Calculated properties

Crystal; Symmetry; measured; Theory; Calculated band gap [eV]
K₄OS; #52; -; HSE06; 2.36
V₂Ga₅; #127; band gap 0 eV (Mn2Hg5 type, a metal, no gap); HSE06; 0.00
LaGaSb₂; #20; -; HSE06; 0.00
MoO₃; #122; MoO3 (α): band gap 3.0 eV (approximate, reported values vary from 2.7 to 3.2 eV); HSE06; 3.40
Cu₇Se₄; #164; -; HSE06; 0.00
B₂AsP; #65; -; HSE06; 1.15
SrCa2Sn2O7; Cmc21; -; HSE06; 4.25
Ta₅Nb₂Te; #129; -; r2SCAN; 0.00